formula; symmetry; system; functional; E_surf [J m-2]
K2Cu2ThS4; C2/m; (001) surface; r2SCAN+rVV10; 0.4